Relaxed structures from a DFT study of interstitial Zn at the Al core of the 30° Shockley partial in AlAs (F-43m)

They can include metastable forms and reference structures, such as a clean host or a free molecule. Learned potentials proposed many of the starting structures, and made any amorphous part.

The defect in the perfect supercell (Al288As288Zn, charge -1), relaxed in r2SCAN:
577
Lattice="20.8685 -19.675 0 20.8685 19.675 0 0 0 16.0646" pbc="T T T"
As 20.867 -17.217 0
Al 23.185 -16.399 0
As 16.233 -13.929 -0.001
As 23.181 -13.941 0
Al 18.551 -13.114 -0.001
Al 25.499 -13.126 0
As 11.593 -10.655 -0.001
As 18.548 -10.655 0
As 25.492 -10.668 0
Al 27.808 -9.86 0.001
Al 13.911 -9.836 -0.001
Al 20.866 -9.838 0
As 13.911 -7.378 0
As 20.863 -7.379 0
As 27.761 -7.401 0.001
Al 9.275 -6.558 -0.001
Al 16.229 -6.559 0
Al 23.179 -6.559 0.001
Al 30.064 -6.59 0.003
As 9.275 -4.099 0
As 16.23 -4.1 0
As 23.184 -4.1 0.001
As 30.101 -4.068 -0.001
As 37.1 -4.102 0.001
Al 4.639 -3.279 0
Al 11.594 -3.279 0
Al 18.548 -3.281 0
Al 25.503 -3.28 0
Al 32.462 -3.179 0.005
As 4.638 -0.82 0
As 11.594 -0.821 0
As 18.55 -0.822 0
As 25.506 -0.82 0
As 39.42 -0.821 0
As 32.462 -0.741 -0.001
Al 0.001 -0.001 0
Al 6.956 -0.001 0
Al 13.912 -0.003 0
Al 20.868 -0.001 0
Al 27.823 0.003 0
Al 34.798 0.024 -0.001
As 6.956 2.458 0
As 13.913 2.456 0
As 20.869 2.458 0
As 27.824 2.462 -0.001
As 34.786 2.478 -0.001
Al 9.275 3.276 0
Al 16.232 3.276 0
Al 23.187 3.279 -0.001
Al 30.14 3.287 -0.001
Al 37.105 3.289 0
As 9.276 5.734 0.001
As 16.232 5.734 0
As 23.188 5.738 -0.001
As 30.142 5.745 -0.001
Al 11.594 6.557 0.001
Al 18.549 6.556 -0.001
Al 25.505 6.56 -0.001
Al 32.461 6.562 -0.001
As 11.594 9.017 0.001
As 18.551 9.016 0
As 25.506 9.018 -0.001
Al 13.927 9.809 -0.001
Al 20.869 9.837 0
Al 27.824 9.84 -0.001
As 20.872 12.297 -0.001
As 27.825 12.298 -0.001
Al 16.262 13.109 0
Al 23.19 13.117 -0.001
As 23.189 15.576 -0.001
Al 18.55 16.394 -0.001
Al 19.711 -16.394 2.008
As 19.708 -13.935 2.008
As 26.66 -13.943 2.009
Al 15.072 -13.114 2.008
Al 22.026 -13.118 2.009
As 15.07 -10.655 2.008
As 22.023 -10.659 2.009
As 28.973 -10.67 2.008
Al 10.433 -9.836 2.007
Al 17.389 -9.837 2.009
Al 24.341 -9.841 2.01
As 10.434 -7.377 2.007
As 17.387 -7.378 2.008
As 24.329 -7.382 2.013
As 31.277 -7.414 2.047
Al 12.752 -6.558 2.008
Al 19.706 -6.559 2.009
Al 26.641 -6.56 2.022
As 5.798 -4.098 2.007
As 12.753 -4.099 2.008
As 19.707 -4.1 2.008
As 26.653 -4.102 2.013
As 33.644 -4.065 2.043
Al 8.116 -3.279 2.008
Al 15.071 -3.281 2.008
Al 22.025 -3.28 2.009
Al 28.963 -3.265 2.022
Al 35.963 -3.264 2.019
As 1.16 -0.821 2.008
As 8.116 -0.82 2.008
As 15.072 -0.822 2.008
As 22.028 -0.821 2.008
As 28.981 -0.808 2.013
As 35.946 -0.807 2.006
Al 3.478 -0.002 2.008
Al 10.434 -0.002 2.008
Al 17.391 -0.003 2.008
Al 24.347 -0.001 2.008
Al 31.293 0.024 2.022
Al 38.265 0.007 2.007
As 3.476 2.457 2.008
As 10.434 2.457 2.009
As 17.392 2.456 2.007
As 24.346 2.459 2.007
As 31.299 2.478 2.012
As 38.261 2.465 2.008
Al 5.795 3.274 2.008
Al 12.754 3.275 2.008
Al 19.71 3.277 2.007
Al 26.664 3.281 2.008
Al 33.622 3.286 2.01
As 12.754 5.733 2.008
As 19.71 5.737 2.007
As 26.665 5.74 2.007
As 33.621 5.744 2.008
Al 8.111 6.548 2.008
Al 15.074 6.547 2.012
Al 22.029 6.557 2.007
Al 28.983 6.562 2.008
As 15.077 9.004 2.015
As 22.029 9.017 2.007
As 28.983 9.021 2.007
Al 10.425 9.807 2.022
Al 17.393 9.834 2.009
Al 24.347 9.838 2.007
As 17.404 12.294 2.015
As 24.349 12.297 2.007
Al 19.719 13.116 2.011
Al 26.666 13.117 2.007
As 19.712 15.576 2.007
Al 22.03 16.395 2.007
Al 33.654 -6.584 2.06
As 20.868 -17.216 4.016
Al 23.187 -16.397 4.017
As 16.229 -13.936 4.016
As 23.186 -13.938 4.017
Al 18.548 -13.117 4.017
Al 25.504 -13.118 4.017
As 11.592 -10.655 4.016
As 18.547 -10.658 4.016
As 25.503 -10.659 4.017
Al 13.911 -9.836 4.016
Al 20.865 -9.839 4.017
Al 27.821 -9.84 4.017
As 13.91 -7.378 4.016
As 20.86 -7.38 4.018
As 27.809 -7.38 4.021
Al 9.275 -6.557 4.016
Al 16.228 -6.559 4.016
Al 23.176 -6.559 4.021
Al 30.126 -6.566 4.04
As 9.275 -4.098 4.016
As 16.23 -4.1 4.016
As 23.18 -4.1 4.019
As 30.143 -4.101 4.015
As 37.111 -4.103 4.022
Al 4.639 -3.278 4.016
Al 11.593 -3.28 4.016
Al 18.548 -3.281 4.016
Al 25.497 -3.28 4.021
Al 32.46 -3.263 4.037
As 4.638 -0.82 4.016
As 11.594 -0.821 4.016
As 18.55 -0.822 4.015
As 25.504 -0.82 4.017
As 32.457 -0.807 4.02
As 39.42 -0.82 4.015
Al 0.001 0 4.016
Al 6.956 -0.001 4.016
Al 13.912 -0.002 4.016
Al 20.868 -0.001 4.015
Al 27.821 0.007 4.021
Al 34.78 0.002 4.016
As 6.956 2.458 4.016
As 13.913 2.456 4.016
As 20.869 2.458 4.015
As 27.822 2.465 4.018
As 34.78 2.461 4.016
Al 9.275 3.277 4.017
Al 16.232 3.272 4.016
Al 23.187 3.279 4.015
Al 30.139 3.29 4.021
Al 37.099 3.28 4.016
As 9.275 5.736 4.016
As 16.235 5.73 4.018
As 23.188 5.738 4.015
As 30.141 5.747 4.017
Al 11.597 6.548 4.019
Al 18.552 6.555 4.016
Al 25.505 6.56 4.015
Al 32.46 6.562 4.016
As 11.6 9.005 4.023
As 18.553 9.014 4.016
As 25.506 9.018 4.015
Al 13.92 9.816 4.026
Al 20.871 9.836 4.015
Al 27.824 9.84 4.015
As 20.877 12.295 4.018
As 27.826 12.299 4.015
Al 16.251 13.114 4.024
Al 23.193 13.117 4.016
As 23.189 15.576 4.015
Al 18.558 16.395 4.018
As 13.941 12.275 4.055
Al 19.708 -16.397 6.024
As 19.708 -13.938 6.024
As 26.665 -13.937 6.024
Al 15.07 -13.116 6.024
Al 22.026 -13.118 6.025
As 15.069 -10.657 6.024
As 22.025 -10.659 6.025
As 28.984 -10.658 6.024
Al 10.433 -9.835 6.024
Al 17.388 -9.839 6.024
Al 24.343 -9.839 6.025
As 10.434 -7.377 6.024
As 17.385 -7.379 6.025
As 24.338 -7.38 6.027
As 31.305 -7.38 6.032
Al 12.752 -6.558 6.024
Al 19.703 -6.56 6.026
Al 26.655 -6.558 6.029
Al 33.622 -6.561 6.035
As 5.799 -4.098 6.023
As 12.752 -4.099 6.024
As 19.706 -4.101 6.025
As 26.662 -4.098 6.026
As 33.623 -4.103 6.031
Al 8.117 -3.279 6.024
Al 15.071 -3.281 6.024
Al 22.024 -3.279 6.026
Al 28.982 -3.28 6.022
Al 35.942 -3.28 6.024
As 1.16 -0.819 6.024
As 8.116 -0.82 6.024
As 15.072 -0.822 6.024
As 22.026 -0.82 6.024
As 28.981 -0.819 6.025
As 35.939 -0.821 6.023
Al 3.479 0 6.024
Al 10.435 -0.001 6.025
Al 17.391 -0.005 6.024
Al 24.345 0 6.024
Al 31.297 0.008 6.028
Al 38.259 -0.002 6.023
As 3.478 2.459 6.024
As 10.435 2.458 6.025
As 17.393 2.454 6.024
As 24.345 2.46 6.024
As 31.299 2.466 6.026
As 38.258 2.458 6.024
Al 5.797 3.279 6.024
Al 12.755 3.273 6.026
Al 19.71 3.276 6.024
Al 26.663 3.283 6.025
Al 33.62 3.28 6.024
As 12.756 5.731 6.027
As 19.712 5.735 6.023
As 26.664 5.741 6.024
As 33.62 5.74 6.024
Al 15.077 6.547 6.027
Al 8.116 6.557 6.024
Al 22.03 6.556 6.023
Al 28.981 6.564 6.025
As 15.08 9.005 6.03
As 22.031 9.016 6.023
As 28.982 9.022 6.024
Al 10.436 9.835 6.024
Al 17.397 9.832 6.025
Al 24.348 9.838 6.023
As 17.404 12.292 6.03
As 24.352 12.297 6.023
Al 19.72 13.115 6.026
Al 26.669 13.118 6.023
As 19.716 15.575 6.026
Al 22.033 16.396 6.025
As 20.868 -17.216 8.032
Al 23.187 -16.396 8.032
As 16.229 -13.937 8.032
As 23.186 -13.937 8.032
Al 18.548 -13.118 8.032
Al 25.505 -13.117 8.032
As 11.592 -10.656 8.032
As 18.547 -10.659 8.032
As 25.505 -10.658 8.033
Al 13.91 -9.837 8.032
Al 20.865 -9.839 8.033
Al 27.824 -9.837 8.033
As 13.909 -7.378 8.032
As 20.862 -7.38 8.033
As 27.822 -7.377 8.033
Al 9.275 -6.557 8.032
Al 16.227 -6.559 8.033
Al 23.179 -6.559 8.033
Al 30.142 -6.556 8.032
As 9.275 -4.098 8.032
As 16.229 -4.1 8.032
As 23.184 -4.099 8.033
As 30.139 -4.097 8.032
As 37.102 -4.1 8.032
Al 4.641 -3.278 8.032
Al 11.594 -3.28 8.033
Al 18.546 -3.281 8.032
Al 25.503 -3.278 8.033
Al 32.458 -3.28 8.032
As 4.639 -0.819 8.032
As 11.594 -0.821 8.032
As 18.549 -0.823 8.032
As 25.503 -0.819 8.032
As 32.459 -0.819 8.031
As 39.418 -0.82 8.032
Al 0 0 8.032
Al 6.957 0.001 8.032
Al 13.913 -0.005 8.032
Al 20.867 -0.001 8.032
Al 27.821 0.001 8.032
Al 34.778 -0.001 8.031
As 6.957 2.459 8.032
As 13.915 2.453 8.033
As 20.869 2.458 8.032
As 27.823 2.461 8.032
As 34.779 2.459 8.032
Al 9.275 3.278 8.032
Al 16.234 3.271 8.032
Al 23.186 3.279 8.032
Al 30.139 3.286 8.032
Al 37.098 3.279 8.032
As 9.275 5.738 8.033
As 16.237 5.727 8.032
As 23.188 5.738 8.032
As 30.14 5.744 8.031
Al 11.595 6.555 8.033
Al 18.553 6.553 8.031
Al 25.504 6.561 8.032
Al 32.46 6.561 8.032
As 11.595 9.014 8.033
As 18.557 9.012 8.031
As 25.506 9.019 8.031
Al 13.915 9.83 8.031
Al 20.873 9.835 8.032
Al 27.824 9.842 8.032
As 13.921 12.29 8.029
As 20.88 12.294 8.031
As 27.826 12.3 8.032
Al 16.238 13.115 8.032
Al 23.195 13.117 8.031
As 23.193 15.576 8.032
Al 18.552 16.395 8.031
Al 19.708 -16.397 10.04
As 19.707 -13.937 10.04
As 26.666 -13.937 10.04
Al 15.07 -13.117 10.039
Al 22.026 -13.118 10.04
As 15.069 -10.658 10.04
As 22.026 -10.659 10.04
As 28.984 -10.657 10.041
Al 10.433 -9.836 10.039
Al 17.388 -9.838 10.04
Al 24.344 -9.839 10.04
As 10.434 -7.377 10.04
As 17.386 -7.379 10.04
As 24.339 -7.379 10.039
As 31.305 -7.38 10.033
Al 12.752 -6.558 10.04
Al 19.703 -6.56 10.04
Al 26.656 -6.558 10.038
Al 33.622 -6.559 10.022
As 5.799 -4.098 10.04
As 12.752 -4.099 10.04
As 19.705 -4.101 10.04
As 26.663 -4.099 10.04
As 33.622 -4.102 10.034
Al 8.117 -3.279 10.04
Al 15.071 -3.281 10.041
Al 22.023 -3.28 10.039
Al 28.983 -3.279 10.042
Al 35.942 -3.281 10.04
As 1.161 -0.82 10.04
As 8.116 -0.82 10.04
As 15.072 -0.822 10.041
As 22.026 -0.82 10.04
As 28.981 -0.819 10.039
As 35.939 -0.821 10.04
Al 3.479 0 10.04
Al 10.435 -0.002 10.04
Al 17.391 -0.004 10.041
Al 24.345 0.001 10.04
Al 31.297 0.007 10.036
Al 38.259 -0.001 10.04
As 3.478 2.46 10.04
As 10.435 2.458 10.04
As 17.393 2.454 10.04
As 24.345 2.46 10.04
As 31.3 2.466 10.037
As 38.258 2.458 10.04
Al 5.797 3.279 10.04
Al 12.755 3.273 10.04
Al 19.711 3.276 10.04
Al 26.663 3.282 10.038
Al 33.62 3.281 10.039
As 12.756 5.731 10.038
As 19.712 5.736 10.04
As 26.664 5.741 10.039
As 33.62 5.74 10.039
Al 15.077 6.546 10.037
Al 8.117 6.558 10.041
Al 22.03 6.556 10.04
Al 28.981 6.564 10.039
As 15.081 9.004 10.032
As 22.031 9.016 10.04
As 28.982 9.022 10.039
Al 10.436 9.834 10.04
Al 17.398 9.832 10.038
Al 24.349 9.838 10.04
As 17.407 12.292 10.031
As 24.352 12.297 10.04
Al 19.722 13.115 10.036
Al 26.668 13.118 10.04
As 19.716 15.575 10.037
Al 22.033 16.396 10.039
As 20.868 -17.216 12.048
Al 23.187 -16.397 12.048
As 16.229 -13.936 12.047
As 23.186 -13.938 12.048
Al 18.548 -13.117 12.048
Al 25.504 -13.118 12.048
As 11.592 -10.654 12.047
As 18.547 -10.658 12.048
As 25.503 -10.659 12.048
Al 13.911 -9.836 12.048
Al 20.865 -9.839 12.047
Al 27.822 -9.839 12.048
As 13.91 -7.378 12.048
As 20.86 -7.38 12.047
As 27.811 -7.38 12.046
Al 9.275 -6.557 12.048
Al 16.229 -6.559 12.048
Al 23.177 -6.559 12.045
Al 30.127 -6.564 12.028
As 9.275 -4.098 12.048
As 16.23 -4.1 12.049
As 23.18 -4.1 12.047
As 37.111 -4.102 12.042
Al 4.639 -3.278 12.048
Al 11.593 -3.28 12.048
Al 18.548 -3.281 12.049
Al 25.497 -3.28 12.044
Al 32.459 -3.264 12.027
As 4.638 -0.82 12.048
As 11.594 -0.821 12.048
As 18.55 -0.822 12.049
As 25.504 -0.82 12.047
As 32.457 -0.808 12.044
As 39.42 -0.82 12.048
Al 0.001 0 12.047
Al 6.956 -0.001 12.048
Al 13.912 -0.002 12.049
Al 20.868 -0.001 12.049
Al 27.821 0.008 12.043
Al 34.78 0.002 12.048
As 6.956 2.458 12.048
As 13.913 2.456 12.049
As 20.869 2.458 12.049
As 27.822 2.466 12.045
As 34.78 2.461 12.047
Al 9.275 3.277 12.048
Al 16.233 3.272 12.047
Al 23.187 3.279 12.049
Al 30.139 3.29 12.043
Al 37.099 3.28 12.047
As 9.275 5.736 12.049
As 16.235 5.73 12.046
As 23.188 5.738 12.048
As 30.141 5.747 12.045
Al 11.597 6.548 12.046
Al 18.552 6.555 12.048
Al 25.505 6.56 12.048
Al 32.46 6.562 12.046
As 11.6 9.006 12.043
As 18.553 9.014 12.048
As 25.506 9.019 12.048
Al 13.921 9.813 12.037
Al 20.871 9.836 12.047
Al 27.824 9.84 12.048
As 13.948 12.272 11.996
As 20.877 12.295 12.045
As 27.826 12.299 12.048
Al 16.257 13.116 12.036
Al 23.193 13.117 12.047
As 23.19 15.576 12.048
Al 18.559 16.395 12.046
As 30.142 -4.101 12.05
As 31.281 -7.412 14.02
Al 26.642 -6.559 14.045
Al 33.664 -6.594 13.988
As 33.642 -4.069 14.024
Al 28.962 -3.264 14.043
Al 35.964 -3.266 14.047
Al 31.294 0.025 14.041
As 15.077 9.004 14.048
Al 10.428 9.809 14.046
As 17.404 12.295 14.048
Al 19.71 -16.395 14.056
As 19.708 -13.936 14.056
As 26.661 -13.942 14.056
Al 15.072 -13.114 14.056
Al 22.026 -13.118 14.056
As 15.07 -10.655 14.056
As 22.023 -10.659 14.056
As 28.975 -10.668 14.058
Al 10.434 -9.836 14.056
Al 17.389 -9.837 14.056
Al 24.34 -9.842 14.055
As 10.434 -7.377 14.056
As 17.387 -7.378 14.056
As 24.33 -7.382 14.053
Al 12.752 -6.558 14.056
Al 19.705 -6.559 14.056
As 5.798 -4.098 14.056
As 12.753 -4.099 14.056
As 19.707 -4.1 14.057
As 26.653 -4.101 14.051
Al 8.116 -3.279 14.056
Al 15.071 -3.28 14.057
Al 22.026 -3.28 14.057
As 1.16 -0.82 14.056
As 8.116 -0.82 14.056
As 15.072 -0.822 14.057
As 22.028 -0.821 14.057
As 28.981 -0.807 14.05
As 35.946 -0.809 14.057
Al 3.478 -0.002 14.056
Al 10.435 -0.002 14.057
Al 17.391 -0.003 14.057
Al 24.346 -0.001 14.056
Al 38.265 0.005 14.057
As 3.477 2.457 14.056
As 10.434 2.457 14.056
As 17.392 2.456 14.057
As 24.347 2.459 14.056
As 31.299 2.478 14.051
As 38.261 2.464 14.056
Al 5.796 3.275 14.056
Al 12.753 3.275 14.057
Al 19.71 3.277 14.057
Al 26.665 3.281 14.056
Al 33.622 3.286 14.053
As 12.753 5.734 14.058
As 19.71 5.737 14.057
As 26.665 5.74 14.056
As 33.621 5.744 14.055
Al 8.111 6.549 14.058
Al 15.075 6.547 14.053
Al 22.029 6.557 14.056
Al 28.982 6.562 14.055
As 22.029 9.017 14.056
As 28.983 9.021 14.056
Al 17.393 9.834 14.055
Al 24.347 9.837 14.056
As 24.349 12.297 14.056
Al 19.72 13.117 14.052
Al 26.667 13.118 14.056
As 19.713 15.576 14.056
Al 22.031 16.396 14.056
Zn 32.456 -5.723 16.05
As 13.961 12.262 16.061
